Within r2SCAN, for the best-conducting or the mean polarisation, MgPtGe [F-43m] (remark: above a zero of ε1 at 2.92 eV that is too damped to count) is found to have an energy of the lowest plasmon for the best-conducting or the mean polarisation of 16.47 eV.
Within r2SCAN, for the best-conducting or the mean polarisation, N5Ta2Ti2 [#12] (remark: above a zero of ε1 at 2.39 eV that is too damped to count) is found to have an energy of the lowest plasmon for the best-conducting or the mean polarisation of 15.55 eV.
AuNi4Tb [#216] was studied in r2SCAN, for the best-conducting or the mean polarisation (remark: above a zero of ε1 at 0.64 eV that is too damped to count), where its energy of the lowest plasmon for the best-conducting or the mean polarisation equals 10.58 eV.
Within PBEsol, for the best-conducting or the mean polarisation, Ba3Bi4O12 [Im-3m] (wavelength: 633, thickness: 10) is found to have an energy of the lowest plasmon for the best-conducting or the mean polarisation of 1.46 eV.